Calculated properties

With DFT-PBEsol, we obtain for Nb4HfCN4 [R3m] an E_form of -1.27 eV per atom.
With rVV10, we obtain for C14H8S2 [P21/c] a harmonic average of the effective mass of holes over crystal directions of 2.535 m₀.
Calculations on In7As3Bi4 [R3m] with hybrid DFT (HSE06) (remark: doubtful: it includes the strain energy of another functional's geometry) yield an E_form of -0.15 eV per atom.
With HSE12s+SOC, we obtain for Zn5Hg2Te7 [I-4m2] a m_e* of 0.09 m₀.
Calculations on C2CdN2Se2 [P21/c] with r2SCAN+D3(BJ) (remark: doubtful) yield a m_e* of 0.98 m₀.
With DFT (r2SCAN), we obtain for ordered Mg0.5Cd0.5S0.75Se0.25 [Cmm2] an E_form of -1.21 eV per atom.
Calculations on GaHgIr2 [Fm-3m] with PET-OMAD-S (machine-learned potential) yield a volume of 15.3 Å³/atom.
With rev-vdW-DF2, we obtain for VTiHfSe6 [Cm] (+3% axial strain in the [010] direction) a density of states within about 0.2 eV of the Fermi energy of 0.583 states/eV per atom, a spin polarization near the Fermi level of 73.87 %, a largest single-site spin moment (m_max) of 1.179 Bohr magnetons, an elastic strain energy of 5.612 meV per atom and a uniaxial stress (tension positive) of 2.623 GPa.
With DFT-PBEsol, we obtain for titanium diselenide (TiSe2) [Pbcn] (at the lattice parameters of PbSe2) (remark: doubtful) an extinction coefficient k at 589 nm of 2.029.
With DFT (r2SCAN), we obtain for WGeO4 [P4/mmm] a unit-cell edge length a of 3.429 Å, a lattice constant c of 4.913 Å, a mass density of 9.212 g/cm³, a mean distance to the closest neighbouring atom of 2.100 Å, a shortest W–X distance (X in the first shell) of 2.095 Å and a distance from tungsten to the furthest atom in its first coordination sphere of 2.095 Å.
With hybrid DFT (HSE06), we obtain for VMgSe2 [C2/m] a calculated E_g of 2.50 eV.
With DFT (LDA), we obtain for NiPt2PdGe2 [P3m1] (remark: doubtful: it includes the strain energy of another functional's geometry) an E_form of -0.38 eV per atom.
With DFT-PBEsol, we obtain for Hf2FePtSb2 [I-42d] (+2.4% biaxial strain in the (001) plane, other dimensions held) (remark: doubtful) a harmonic average of the effective mass of holes over crystal directions of 0.402 m₀.
Calculations on LiNbO3-type ZnSnO3 [R3c] with DFT (r2SCAN) yield a volume of 11.2 Å³/atom.
Calculations on Co2B3 [P63/mmc] (at the lattice parameters of Ru2B3) with TPSS yield a density of states within about 0.2 eV of the Fermi energy of 0.761 states/eV per atom.
With hybrid DFT (HSE06), we obtain for NiAs-type magnesium selenide a calculated E_g of 3.37 eV. Experimentally, MgSe (zinc blende, F-43m) has a band gap of 4.05 eV (300 K).